Simulation summary

[HSE06-D3(BJ)//r2SCAN+rVV10] α-cristobalite SiO2(101) with 4.9 single silanols per nm², reaction O-H* + Si2H6 → O-SiH2(SiH3)* + H2 (first ligand exchange), 1.63 nm² cell (remark: not checked against measurements): adsorption energy before reaction (negative if bound) = -0.43 eV, reaction energy (from the separated reactants to the separated products) = -0.93 eV, reaction energy (from the separated reactants to the adsorbed products, before desorption) = -1.01 eV, desorption energy of the gaseous product = 0.08 eV
[HSE06-D3(BJ)//r2SCAN+rVV10 with a CCSD(T) cluster correction] otherwise Br-covered Si(001)-2×1, reaction Si2H6(g) → SiH3* + SiH3* (dissociative adsorption) at the two atoms of one dimer (bare Si and bare Si), 2.36 nm² cell (remark: not checked against measurements): adsorption energy before reaction (negative if bound) = -0.64 eV, reaction energy (from the separated reactants to the product) = -2.66 eV